TaV2N3 [P31m] was studied in DFT-r2SCAN, where its formation energy from the elements equals -0.93 eV/atom.

Ni$_2$TiZrGe$_4$ [P4mm] (under 10 GPa pressure) was studied in MACE-MPA-0 (machine-learned potential), where its lowest optical-branch frequency at the BZ center (negative for an imaginary mode) equals 97.99 cm-1.

Au2AgZn [P4/mmm] was studied in HSE03, where its K$_0$ equals 117 GPa.

Within mBEEF, CdRh$_3$ [P6$_3$/mmc] (remark: doubtful) is found to have a mean density of states in a window of roughly ±0.2 eV centred on E$_F$ of 0.974 states/eV per atom.

FePdOTe [P4/nmm] (under 3 GPa pressure) was studied in DFT-HSE06, where its mean density of states in a window of roughly ±0.2 eV centred on E$_F$ equals 0.319 states/eV per atom, its spin polarization around the Fermi energy equals 1.26 % and its largest local spin magnetic moment μ$_{spin}$ equals 3.702 μB.

double perovskite TaInBa$_2$O$_6$ was studied in PBEsol+SOC, where its computed smallest valence-to-conduction band gap at the same k-point equals 4.206 eV.

Within LDA+U, Cs2CuPbF6 [Fm-3m] (on the lattice of Cs2AgPbF6) is found to have a magnetic moment per atom of 0.10 Bohr magnetons per atom.

Within DFT-HSE06, W$_2$Ti$_2$GeSi [P4mm] is found to have a formation energy from the elements of -0.37 eV/atom.

VHfCSi [Pmn2$_1$] (at the lattice parameters of HfTiCSi) was studied in HSE12s, where its mean density of states in a window of roughly ±0.2 eV centred on E$_F$ equals 0.524 states/eV per atom.

ZnPtSrBa [R3m] was studied in vdW-DF-cx, where its computed E$_g$ equals 0.00 eV.

Within DFT-PBEsol, Li$_2$RbCs$_3$P$_2$ [Pm] (+3% strain applied along the [100] axis) (remark: without LO-TO splitting) is found to have a highest phonon wavenumber at q = 0 (without LO–TO splitting) of 499 cm-1.

Within OFR2, Sc$_2$SbO$_2$ [I4/mmm] is found to have a volume per atom of 16.2 Å³/atom.